Computed values

Compound; Space group; Case; Functional; Remark; Theoretical smallest direct gap [eV]
monoclinic ordered Si0.5Ge0.5; No. 8; [100] axis strained by +3%, remaining dimensions unchanged; HSE06@PBE; doubtful: the step to a band edge, which was taken from another method's bands, may not hold here; 0.843
trigonal KTlBr2; No. 164; -; PBE0; -; 4.850
trigonal ordered MoSe0.5Te1.5; No. 156; [11-20] axis strained by +2%, remaining dimensions unchanged; HSE06@PBE; -; 1.346
Ba3SnO4; -; ultrathin sheet, uniaxially strained by +1% along a shortest lattice vector; DFT-PBEsol; -; 0.961